Computed values

formation of [CoF<sub>4</sub>(H<sub>2</sub>O)<sub>2</sub>]²⁻ from [CoF<sub>3</sub>(H<sub>2</sub>O)<sub>3</sub>]⁻ and F⁻ with loss of H<sub>2</sub>O in aqueous solution; PBE0-D3(BJ)/SMD//B3LYP-D4 with 12 explicit outer waters (remark: the same calculation in ωB97M-V/SMD missed its lab check; the method's mean absolute error on like measurements is 2.2 log units); log stability constant (log₁₀ K) at 25 °C: -7.2
Ru<sub>2</sub>Al<sub>3</sub> (I4/mmm, #139), missing Ru atom (v<sub>Ru</sub>); r2SCAN + dilute-defect thermodynamics (remark: not checked against measurements); low-temperature effective formation energy at exact stoichiometry: 2.05 eV
Au grown pseudomorphically on Os(0001); rev-vdW-DF2 (remark: the same calculation in r2SCAN+rVV10 missed its lab check on wetting); formation energy per atom of monolayer 1 relative to the unstrained bulk metal (negative = wetting): -0.43 eV; differential formation energy per atom of monolayer 2 (reference: unstrained bulk metal): -0.01 eV; differential formation energy per atom of monolayer 3 (reference: unstrained bulk metal): 0.06 eV; change in surface energy on adding the first monolayer, relative to the bulk metal: -1.07 J m⁻²; monolayer binding energy per adatom, relative to atoms in vacuum, for the first ML (> 0 if bound): 3.80 eV; energy cost per atom of placing the first monolayer in the second layer, with the substrate's top layer above it: 1.75 eV
amorphous Al<sub>2</sub>O<sub>3</sub> with 7.2 OH/nm², 1,3-diisopropylimidazol-2-ylidene adsorbed, 2.22 nm² cell; transition-state theory on ωB97M-V//r2SCAN+rVV10 (remark: not checked against measurements; one patch of a glass that a learned potential made; the slab has a lower form); activation energy for molecular desorption from the Arrhenius equation at 250 °C: 2.00 eV; base-10 logarithm of the rate constant for desorption of the intact molecule in s⁻¹ at 150 °C: -4.8; base-10 logarithm of the rate constant for desorption of the intact molecule in s⁻¹ at 250 °C: -0.3; base-10 logarithm of the rate constant for desorption of the intact molecule in s⁻¹ at 350 °C: 2.8; base-10 logarithm of the rate constant for desorption of the intact molecule in s⁻¹ at 450 °C: 5.0
free-standing (01-11) film of 6 cation layers cut from hexagonal (P-3m1) La2O3, indexed on a 3.9 × 3.9 × 6.1 Å cell, 2×1 cell, with 3 HCl taken up on each face per 55 Å² cell; PBEsol on r2SCAN+rVV10 geometries (remark: not checked against measurements; sensitive to the arrangement of H); magnitude of the vacuum-level step across the film: 0.05 eV
P42/nmc HfO<sub>2</sub> containing 3.12 cation% Sn and non-compensating O vacancies on 3.12% of the O sublattice, stress-free, one quasi-random Hf31SnO62 cell; r2SCAN+rVV10; ECN of Sn: 3.6; average bond length of Sn: 2.344 Å; ECN of Hf: 6.4; average bond length of Hf: 2.125 Å; ECN of O: 3.3; average bond length of O: 2.129 Å
bulk GaAs (F-43m) in which 1.56% of the gallium sites are occupied by beryllium (impurity density 3.4×10²⁰ cm⁻³), periodic array of neutral dopants, at the undoped r2SCAN lattice, no spin-orbit coupling; r2SCAN (remark: not checked against measurements); valence band maximum relative to the Fermi level: 0.141 eV; E<sub>C</sub> − E<sub>F</sub>: 1.078 eV
Cu (Fm-3m, #225), F_Cu-N_i pair, 108-site supercell, 2.62 Å apart, sharing no host neighbours, N beside 5 Cu; r2SCAN; shortest N-Cu interatomic distance: 1.88 Å